How well do first-principles methods describe PuBe13 (Fm-3c)?

### Formation energy
| source | value | notes |
|---|---|---|
| r2SCAN | -0.142 eV/atom | calculated |
| measured | -36 kcal/mol, or -0.112 eV/atom | formation enthalpy, 298 K |
| measured | -35.7 kcal/mol, or -0.111 eV/atom | formation enthalpy, 298 K |

### Density
| source | value | notes |
|---|---|---|
| r2SCAN | 4.48 g/cm³ | calculated |
| measured | 4.36 g/cm³ | - |
| measured | 4.35 g/cm³ | NaZn13 type, X-ray density, X-ray diffraction |

### Band gap
| source | value | notes |
|---|---|---|
| r2SCAN | 0.00 eV | calculated |
| measured | 0 eV | a metal, no gap |